DFT results

1. LiBaF3 (space group Pm-3m), neutral fluorine vacancy (V(F)), supercell size: 40 atoms: DFT-PBEsol net spin moment of the cell 1 μB, largest spin moment on one atom 0.031 μB
2. CdTe (space group P3m1), neutral cadmium vacancy (V(Cd)), supercell size: 36 atoms: PBEsol+D3(BJ) (remark: doubtful) net spin moment of the cell 0.003 μB
3. HfSnO4 (space group Cmmm), neutral tin vacancy (V(Sn)), +1.6% biaxial strain in the (100) plane ({110} in the parent tetragonal cell), 24-atom supercell: DFT (LDA) net spin moment of the cell 3.991 μB, largest spin moment on one atom 0.452 μB
4. wurtzite MgO (space group P63mc), neutral magnesium vacancy (V(Mg)), supercell size: 36 atoms: DFT-PBE net spin moment of the cell 2 μB, largest spin moment on one atom 0.324 μB